Simulation summary

the P6₃mc phase of ZnO with 1.39% of its zinc atoms replaced by scandium (5.9×10²⁰ cm⁻³) (periodic array of neutral dopants, at the undoped r2SCAN lattice, no spin-orbit coupling) was studied in TASK on r2SCAN geometries (remark: not checked against measurements), where its centroid of the Sc d resonance in the conduction band with respect to the VBM equals 5.24 eV, its minimum energy E_min of the Sc d-derived band in the CB (vs. VBM) equals 5.14 eV, its E_top − E_VBM for the Sc d level in the conduction band equals 5.27 eV, its proportion of states occupied in the conduction-band Sc d level equals 0.0 % and its fraction of the conduction-band Sc d level localized on Sc equals 80 %.